Simulation summary

formula & space group & system & method & result \\
\hline
SrTiV2O8 & C2/m & holes & r2SCAN with spin–orbit coupling & Seebeck coefficient at 600 K (doping 1e+18 per cm³) 723 μV/K; Seebeck coefficient at 600 K (doping 1e+19 per cm³) 525 μV/K; Seebeck coefficient at 600 K (doping 1e+20 per cm³) 328 μV/K; Seebeck coefficient at 600 K (doping 1e+21 per cm³) 146 μV/K \\
ScBiS$_3$ & P2$_1$/m, no. 11 & negative charge carriers (e⁻) & HSE06 with spin–orbit coupling & Seebeck coefficient at 300 K (doping 1e+18 per cm³) -520 μV/K; Seebeck coefficient at 300 K (doping 1e+19 per cm³) -324 μV/K; Seebeck coefficient at 300 K (doping 1e+20 per cm³) -144 μV/K; Seebeck coefficient at 300 K (doping 1e+21 per cm³) -20 μV/K \\